DFT results

Calculations on elpasolite dicesium sodium yttrium hexachloride with DFT (PBEsol) (remark: doubtful) yield a direction-averaged hole mass mh (harmonic mean) of 1.736 m_0.
With PBE0, we obtain for YInAl2O6 (R32) a calculated direct gap Eg,dir of 4.527 eV.
With r2SCAN meta-GGA, we obtain for In2NP (Pmc21) an elastic Debye temperature θD of 327.7 K.
Calculations on L12 Pt3Sn (Pm-3m) (-0.75% biaxial strain in the (110) plane) with PET-OMAD-S (machine-learned potential) yield a minimum optical phonon frequency ω_min at the Γ point (imaginary modes negative) of 87.80 1/cm.
With PET-OMat-S (machine-learned potential), we obtain for In3GaN4 (P3m1) (-0.8% uniaxial strain along [0001]) an average volume per atom of 15.0 Å³ per atom.
Calculations on rhombohedral NiCo3Fe (R3m, rhombohedral) with DFT (PBEsol) yield an average volume per atom of 10.5 Å³ per atom.
With DFT (PBE), we obtain for cubic VSi (F-43m, cubic) a magnetic moment per atom of 0.32 μ_B/atom.
Calculations on a 2D sheet of ordered Mg0.5Hg0.5Br2 with DFT-LDA yield an electron affinity of 4.92 eV.
Calculations on orthorhombic CdNiO4 (Imma, orthorhombic) with DFT-LDA yield an average volume per atom of 14.0 Å³ per atom.
Calculations on monoclinic Al4AsN3 (Cm, monoclinic) with r²SCAN+D4 yield an enthalpy of formation of -1.06 eV per atom.
Calculations on cubic Laves phase Pd2Ca with DFT (PBEsol) yield a N(E) within ~0.2 eV of EF of 0.574 states/eV per atom.
Calculations on RuVO4 (Cmmm) with revPBE yield a N(E) within ~0.2 eV of EF of 0.568 states/eV per atom.
Calculations on cotunnite-type barium dihydride with DFT (PBEsol) yield a low-frequency dielectric constant of 10.6.
With r2SCAN meta-GGA, we obtain for triclinic MnTl2KF6 (P-1, triclinic) a magnetic moment per atom of 0.40 μ_B/atom.
Calculations on a sheet of Mg2GeBr6 (on the lattice of Mg2SnBr6) with HSE06@PBE yield a calculated direct gap Eg,dir of 4.261 eV.
With WC, we obtain for hexagonal ordered W0.5Mo0.5Co3 (P-6m2, hexagonal) a magnetic moment per atom of 0.15 μ_B/atom.